Computed values

Task: estimate the PySCF (PBE0-D3 in an embedded cluster) result for C2H4 on the Ca site of Ca-doped MgO(001) at an applied strain of −3%.
Answer: binding energy E_bind 0.335 eV

Task: estimate the PySCF (PBE0-D3 in an embedded cluster) result for PH3 on the Zn site of Zn-doped MgO(001) at an applied strain of −3%.
Answer: binding energy E_bind 0.202 eV

Q: What does DFT-HSE06 give for Al–V_O pair (threefold O site) in 4-nm-thick HfO2 on 3-nm-thick SiO2?
A: The binding energy E_bind is 1.31 eV.